[HSE06] interstitial O near the interface of HfO2 on GaN(0001), 1.0 Å into the amorphous HfO2 from interface 1, the Ga face, (0001), of GaN against HfO2, bonded to 2 Ga + 1 N at charge +2, bonded to 1 Ga + 2 Hf at charge -2 (remark: one site in one model; shallow levels aren't counted; includes a wider rearrangement of the stack; the defect moves or rebonds away from this site; its depth differs with its charge): energetically favoured charge state with EF at the top of the GaN valence band = 2 e, stable charge state for the Fermi level at the GaN conduction band minimum = -2 e
[HSE06] interstitial H near the interface of SiO2 on the polar faces of GaN, 1.8 Å into the amorphous SiO2 from interface 1, the Ga face, (0001), of GaN against SiO2, bonded to 1 O at charge +1, bonded to 1 Ga at charge -1 (remark: one site in one model; shallow levels aren't counted): energetically favoured charge state with EF at the top of the GaN valence band = 1 e, stable charge state for the Fermi level at the GaN conduction band minimum = -1 e
[r2SCAN] F-decorated V_N near the interface between Si3N4 and the polar GaN surfaces, interface 1, GaN (0001) (Ga face)/amorphous Si3N4, d = 1.5 Å into the Si3N4 (remark: one site in one model; shallow levels aren't counted; the defect moves or rebonds away from this site): energetically favoured charge state with EF at the top of the GaN valence band = 2 e, stable charge state for the Fermi level at the GaN conduction band minimum = 0.00 e
[HSE06] V_N + H near the Al2O3/GaN(0001) interface, d = 4.1 Å into GaN, interface 1: Ga-polar GaN(0001)/Al2O3 (remark: one site in one model; shallow levels aren't counted; the passivant doesn't stay bonded at the defect): energetically favoured charge state with EF at the top of the GaN valence band = 2 e, stable charge state for the Fermi level at the GaN conduction band minimum = 0.00 e
[TASK] V_N near the Al2SiO5/GaN(0001) interface, 4.1 Å into GaN from interface 1, Ga-face GaN (0001) / Al2SiO5, 4-fold Ga coordination (remark: one site in one model; shallow levels aren't counted): energetically favoured charge state with EF at the top of the GaN valence band = 1 e, stable charge state for the Fermi level at the GaN conduction band minimum = -1 e
[r2SCAN] an Al vacancy near the interface of pseudomorphic Al0.5Ga0.5N on GaN(0001), 6.0 Å into the Al0.5Ga0.5N from interface 2, the N face, (000-1), of GaN against Al0.5Ga0.5N, at a site bonded to 4 N (remark: one site in one model; shallow levels aren't counted): energetically favoured charge state with EF at the top of the GaN valence band = 0.00 e, stable charge state for the Fermi level at the GaN conduction band minimum = -3 e